Calculated properties

With DLPNO-CCSD(T)/CBS//B3LYP-D4 plus ωB97M-V/SMD solvation, we obtain for the aqueous reaction between the NH₂O⁻ anion and Si(SiH₃)₂F-H (a cluster analogue of silicon) that breaks the Si–H bond (3 further explicit waters, etchant at 1 mol/L, associative path) (remark: this method missed its lab check; the change with temperature is unreliable) a log10 of the Eyring rate constant per bond (s⁻¹) at 80 °C and 1 M etchant of 0.1.
Calculations on the aqueous cleavage of the Si-C bond of Si(OH)2F-CH2SiH3 (a cluster model of SiC or SiCO) by H3PO4 (3 further explicit waters, etchant at 1 mol/L, associative path) with ωB97M-V/C-PCM//B3LYP-D4 (remark: this method missed its lab check; the change with temperature is unreliable) yield a log10 of the Eyring rate constant per bond (s⁻¹) at 80 °C and 1 M etchant of -12.7 and a log10 of the Eyring rate constant per bond (s⁻¹) at 160 °C and 1 M etchant of -10.1.
With LC-ωPBE-D3(BJ)/SMD//B3LYP-D4, we obtain for the aqueous oxidation of the Si-H bond of Si-H on the dimer of a nine-atom cage cut from Si(100) and capped with H (a cluster model of silicon) by H2O2 with HF (3 further explicit waters, etchant at 1 mol/L, its parts already together, one-step oxidation) (remark: this method missed its lab check; the change with temperature is unreliable) a log₁₀(k_TST/s⁻¹) per bond (80 °C, [preassociated etchant] = 1 M) of -12.1.
Calculations on the aqueous cleavage of the Si-O bond of Si(CH3)2(OH)-OSiH3 (a cluster model of a low-k organosilicate) by HF with HCl (3 further explicit waters, etchant at 1 mol/L, its parts already together, associative path) with r2SCAN-D4/SMD//B3LYP-D4 (remark: this method missed its lab check; the change with temperature is unreliable) yield a log₁₀(k_TST/s⁻¹) per bond (80 °C, [preassociated etchant] = 1 M) of 1.7.
Calculations on Ge–O scission of Ge(OH)F₂–OSiH₃ (cluster model of SiGe oxide) by H₂O₂ in aqueous solution, O–O bond conserved (3 further explicit waters, etchant at 1 mol/L, associative path) with r2SCAN-D4/SMD//B3LYP-D4 (remark: this method missed its lab check; the change with temperature is unreliable; another of the molecules may react from a side branch more easily) yield a log10 of the Eyring rate constant per bond (s⁻¹) at 80 °C and 1 M etchant of 8.4.
Calculations on Ge–Ge bond rupture on NH₂O⁻ attack in aqueous medium (germanium represented by the cluster GeH(OH)₂–GeH₃) (3 further explicit waters, etchant at 1 mol/L, associative path) with r2SCAN-D4/SMD//B3LYP-D4 (remark: this method missed its lab check; the change with temperature is unreliable; ωB97M-V's barriers for Ge and SiGe are far above those from measured etch rates) yield a log10 of the Eyring rate constant per bond (s⁻¹) at 80 °C and 1 M etchant of 1.7.
Calculations on the aqueous-phase reaction in which HO₂⁻ oxidizes the Ge-Ge bond of the germanium model cluster GeH₂(GeH₃)-GeH₃ (4 further explicit waters, etchant at 1 mol/L, one-step oxidation) with r2SCAN-D4/SMD//B3LYP-D4 (remark: this method missed its lab check; the change with temperature is unreliable; ωB97M-V's barriers for Ge and SiGe are far above those from measured etch rates) yield a log10 of the Eyring rate constant per bond (s⁻¹) at 80 °C and 1 M etchant of -0.7.
Calculations on the aqueous cleavage of the Ge-Si bond of Ge(OH)2-Si on an edge of a ten-atom cage cut from silicon and capped with H, as on a (100) face, with Si elsewhere (a cluster model of SiGe) by water (3 further explicit waters, in pure water, direct path with no adduct) with LC-ωPBE-D3(BJ)/SMD//B3LYP-D4 (remark: this method missed its lab check; the change with temperature is unreliable; rough, as its top isn't a saddle; ωB97M-V's barriers for Ge and SiGe are far above those from measured etch rates) yield a common logarithm of the transition-state theory (TST) rate per bond per second in pure water at 80 °C of -10.8 and a common logarithm of the transition-state theory (TST) rate per bond per second in pure water at 160 °C of -8.2.
Calculations on HF₂⁻-mediated Si–O bond scission in aqueous Si(CH₂CH₂CF₃)(CH₃)₂-OSiH₃ (a molecular model of a silylated oxide or low-dielectric-constant film) (3 further explicit waters, etchant at 1 mol/L, associative path) with r2SCAN-D4/SMD//B3LYP-D4 (remark: this method missed its lab check; the change with temperature is unreliable) yield a log10 of the Eyring rate constant per bond (s⁻¹) at 80 °C and 1 M etchant of -1.2.
With LC-ωPBE-D3(BJ)/SMD//B3LYP-D4, we obtain for OH⁻-induced splitting of WO₂(OH)-OWO₂OH (WO₃ model cluster) at its W–O bond under aqueous conditions (1 further explicit water, etchant at 1 mol/L, hydrolysis) (remark: this method missed its lab check; the change with temperature is unreliable; the metal has fewer neighbors than in many solids, so may react far more easily than its film; the metal may hold too few waters; with so few waters the barrier may be far off; ωB97M-V's barriers on metals are below measured ones; forms with a further bridge, which can be much lower, were left out) a log10 of the Eyring rate constant per bond (s⁻¹) at 80 °C and 1 M etchant of 8.4.
Calculations on the aqueous Y(OH)₂(H₂O)-OY(OH)₂(H₂O) + HCl reaction (Y–O cleavage, Y₂O₃ cluster model) (3 further explicit waters, etchant at 1 mol/L, its parts already together, a path on which the metal first binds the new group) with PBE0-D3(BJ)/SMD//B3LYP-D4 (remark: this method missed its lab check; the change with temperature is unreliable; the metal has fewer neighbors than in many solids, so may react far more easily than its film; the metal may hold too few waters; ωB97M-V's barriers on metals are below measured ones; forms with a further bridge, which can be much lower, were left out) yield a log₁₀(k_TST/s⁻¹) per bond (80 °C, [preassociated etchant] = 1 M) of 6.0.
Calculations on the aqueous cleavage of the Si-N bond of Si(OH)3-N(CH3)SiH3 (a cluster model of SiCN) by water (helped by H3PO4) (3 further explicit waters, etchant at 1 mol/L, associative path) with PBE0-D3(BJ)/SMD//B3LYP-D4 (remark: this method missed its lab check; the change with temperature is unreliable; another of the molecules may react from a side branch more easily; ωB97M-V's Si-N barriers are far below those from measured etch rates) yield a log10 of the Eyring rate constant per bond (s⁻¹) at 80 °C and 1 M etchant of 6.1 and a log10 of the Eyring rate constant per bond (s⁻¹) at 160 °C and 1 M etchant of 5.4.
Calculations on Ti–N bond scission by H₃PO₄(aq) in the Ti(OH)₃-NH₂ cluster model of an oxidized Ti nitride surface (3 further explicit waters, etchant at 1 mol/L, a path on which the metal first binds the new group) with PBE0-D3(BJ)/SMD//B3LYP-D4 (remark: this method missed its lab check; the change with temperature is unreliable; the metal has fewer neighbors than in many solids, so may react far more easily than its film; the metal may hold too few waters; ωB97M-V's barriers on metals are below measured ones) yield a log10 of the Eyring rate constant per bond (s⁻¹) at 80 °C and 1 M etchant of 5.8 and a log10 of the Eyring rate constant per bond (s⁻¹) at 160 °C and 1 M etchant of 7.3.
Calculations on the aqueous cleavage of the Si-O bond of Si(OH)3-OSi(OH)3 (a cluster model of SiO2) by HF (no further explicit waters, etchant at 1 mol/L, associative path) with ωB97M-V/C-PCM//B3LYP-D4 (remark: this method missed its lab check; the change with temperature is unreliable) yield a log10 of the Eyring rate constant per bond (s⁻¹) at 80 °C and 1 M etchant of -3.0.
With LC-ωPBE-D3(BJ)/SMD//B3LYP-D4, we obtain for Si–Si bond cleavage by water in the Si cluster model SiF₃-SiH₂SiH₃ in the aqueous phase (3 further explicit waters, in pure water, associative path) (remark: this method missed its lab check; the change with temperature is unreliable) a common logarithm of the transition-state theory (TST) rate per bond per second in pure water at 80 °C of -3.3 and a common logarithm of the transition-state theory (TST) rate per bond per second in pure water at 160 °C of -1.8.
With LC-ωPBE-D3(BJ)/SMD//B3LYP-D4, we obtain for the oxidative reaction of H₂O₂ with the Si–H bond of the silicon model cluster SiH(SiH₃)₂–H in aqueous medium (no further explicit waters, etchant at 1 mol/L, one-step oxidation) (remark: this method missed its lab check; the change with temperature is unreliable) a log10 of the Eyring rate constant per bond (s⁻¹) at 80 °C and 1 M etchant of -16.1.
With ωB97M-V/C-PCM//B3LYP-D4, we obtain for the aqueous oxidation of the Si-Ge bond of Si(GeH3)3-GeH3 (a cluster model of SiGe) by H2O2 with NH3 (3 further explicit waters, etchant at 1 mol/L, its parts already together, multistep oxidation) (remark: this method missed its lab check; the change with temperature is unreliable; ωB97M-V's barriers for Ge and SiGe are far above those from measured etch rates) a log₁₀(k_TST/s⁻¹) per bond (80 °C, [preassociated etchant] = 1 M) of -3.4.
With ωB97M-V/C-PCM//B3LYP-D4, we obtain for aqueous-phase rupture of the Hf–N linkage in Hf(OH)₃-NHHf(OH)₃, a molecular model of surface-oxidised hafnium nitride, by water alone (3 further explicit waters, in pure water, hydrolysis) (remark: this method missed its lab check; the change with temperature is unreliable; the metal has fewer neighbors than in many solids, so may react far more easily than its film; the metal may hold too few waters; ωB97M-V's barriers on metals are below measured ones; forms with a further bridge, which can be much lower, were left out) a common logarithm of the transition-state theory (TST) rate per bond per second in pure water at 80 °C of 0.2 and a common logarithm of the transition-state theory (TST) rate per bond per second in pure water at 160 °C of 2.2.
With PBE0-D3(BJ)/SMD//B3LYP-D4, we obtain for Ge–Si oxidation by H₂O₂(aq) in SiGe modeled as the Ge(OH)F₂-SiH₃ cluster (3 further explicit waters, etchant at 1 mol/L, multistep oxidation) (remark: this method missed its lab check; the change with temperature is unreliable; ωB97M-V's barriers for Ge and SiGe are far above those from measured etch rates) a log10 of the Eyring rate constant per bond (s⁻¹) at 80 °C and 1 M etchant of 3.0.
Calculations on the aqueous oxidation of the In-Sb bond of In(OH)2(H2O)-SbH2 (a cluster model of InSb) by Br2 (3 further explicit waters, etchant at 1 mol/L, multistep oxidation) with PBE0-D3(BJ)/SMD//B3LYP-D4 (remark: this method missed its lab check; the change with temperature is unreliable; the metal has fewer neighbors than in many solids, so may react far more easily than its film; the metal may hold too few waters; ωB97M-V's barriers on metals are below measured ones) yield a log10 of the Eyring rate constant per bond (s⁻¹) at 80 °C and 1 M etchant of 9.4.
Calculations on the aqueous cleavage of the Y-O bond of Y(OH)2(H2O)-OY(OH)2(H2O) (a cluster model of Y2O3) by H2O2 (keeping its O-O bond) (3 further explicit waters, etchant at 1 mol/L, a path on which the metal first binds the new group) with ωB97M-V/C-PCM//B3LYP-D4 (remark: this method missed its lab check; the change with temperature is unreliable; the metal has fewer neighbors than in many solids, so may react far more easily than its film; the metal may hold too few waters; ωB97M-V's barriers on metals are below measured ones; forms with a further bridge, which can be much lower, were left out) yield a log10 of the Eyring rate constant per bond (s⁻¹) at 80 °C and 1 M etchant of 3.6.
With LC-ωPBE-D3(BJ)/SMD//B3LYP-D4, we obtain for B-O bond cleavage in the borosilicate glass cluster model BF₂-OSi(OH)₃ by two HF molecules in aqueous solution (3 further explicit waters, etchant at 1 mol/L, its parts already together, associative path) (remark: this method missed its lab check; the change with temperature is unreliable; rough, as its top isn't a saddle) a log₁₀(k_TST/s⁻¹) per bond (80 °C, [preassociated etchant] = 1 M) of 0.8.
With LC-ωPBE-D3(BJ)/SMD//B3LYP-D4, we obtain for the aqueous oxidation of the Ge-Ge bond of Ge(OH)2F-GeH3 (a cluster model of germanium) by peracetic acid (3 further explicit waters, etchant at 1 mol/L, multistep oxidation) (remark: this method missed its lab check; the change with temperature is unreliable; ωB97M-V's barriers for Ge and SiGe are far above those from measured etch rates) a log10 of the Eyring rate constant per bond (s⁻¹) at 80 °C and 1 M etchant of -8.4.
With LC-ωPBE-D3(BJ)/SMD//B3LYP-D4, we obtain for the aqueous cleavage of the Zr-O bond of Zr(OH)F2-OZr(OH)3 (a cluster model of ZrO2) by HF with H3O⁺ (3 further explicit waters, etchant at 1 mol/L, its parts already together, a path on which the metal first binds the new group) (remark: this method missed its lab check; the change with temperature is unreliable; the metal has fewer neighbors than in many solids, so may react far more easily than its film; the metal may hold too few waters; ωB97M-V's barriers on metals are below measured ones; forms with a further bridge, which can be much lower, were left out) a log₁₀(k_TST/s⁻¹) per bond (80 °C, [preassociated etchant] = 1 M) of 4.2.